Calculated properties

crystal; symmetry; case; theory; remark; result
h-BN; -; -1.2% biaxial strain in the (0001) plane; LDA; -; "E(ε) − E(0) 9.355 meV per atom; average in-plane stress (σ_xx + σ_yy)/2 (tensile > 0) -15.23 GPa"
cubic CaSO₄; F4̄3m, no. 216; +1% uniaxial strain along [001], other dimensions held; MACE-MPA-0+D3(BJ) (machine-learned potential); -; "E(ε) − E(0) 0.380 meV per atom; tension-positive uniaxial stress 0.476 GPa"
orthorhombic BaSrTi₂O₆; Pmm2, no. 25; +1% biaxial strain in the (100) plane, other dimensions held; rigid-ion Morse (force field); doubtful; "E(ε) − E(0) 2.679 meV per atom; average in-plane stress (σ_xx + σ_yy)/2 (tensile > 0) 3.390 GPa"
CoSb₂Te₄; -; nanosheet, -0.75% biaxial strain in its plane; MACE-MPA-0 (machine-learned potential); -; "E(ε) − E(0) 0.627 meV per atom; average in-plane stress σ_2D (+ tensile, − compressive) -0.659 N/m"
monoclinic In₂Ga₈As₅Sb₅; Cm, no. 8; +1% biaxial strain in the (001) plane; PET-OMat-S (machine-learned potential); -; "E(ε) − E(0) 1.640 meV per atom; average in-plane stress (σ_xx + σ_yy)/2 (tensile > 0) 0.929 GPa"
Ga4AlP5; Cm; -1% biaxial strain in the (001) plane; SevenNet-0 (machine-learned potential); -; "E(ε) − E(0) 1.422 meV per atom; average in-plane stress (σ_xx + σ_yy)/2 (tensile > 0) -1.079 GPa"
orthorhombic MgZnCd₂O₄; Cmc2₁, no. 36; -3.6% biaxial strain in the (010) plane, other dimensions held; PBEsol; -; "E(ε) − E(0) 30.04 meV per atom; average in-plane stress (σ_xx + σ_yy)/2 (tensile > 0) -9.977 GPa"
trigonal Sn₂PtS₅Se; P3m1, no. 156; +0.5% uniaxial strain along [0001]; r2SCAN+rVV10; doubtful: it includes the strain energy of another functional's geometry; E(ε) − E(0) -0.961 meV per atom
B2 VRu; Pm3̄m, no. 221; -2% biaxial strain in the (001) plane; SevenNet-l3i5 (machine-learned potential); -; "E(ε) − E(0) 8.036 meV per atom; average in-plane stress (σ_xx + σ_yy)/2 (tensile > 0) -4.493 GPa"
cubic LiZnP; F4̄3m, no. 216; +2% biaxial strain in the (001) plane; PET-OMAD-S (machine-learned potential); -; "E(ε) − E(0) 5.219 meV per atom; average in-plane stress (σ_xx + σ_yy)/2 (tensile > 0) 2.706 GPa"
orthorhombic GeSi₂O₆; C222, no. 21; +3% uniaxial strain along [001], other dimensions held; rigid-ion Morse (force field); -; "E(ε) − E(0) 7.401 meV per atom; tension-positive uniaxial stress 5.279 GPa"
orthorhombic In₄PAs₂Sb; Pmm2, no. 25; +2.4% biaxial strain in the (001) plane; LDA; -; "E(ε) − E(0) 7.292 meV per atom; average in-plane stress (σ_xx + σ_yy)/2 (tensile > 0) 1.618 GPa"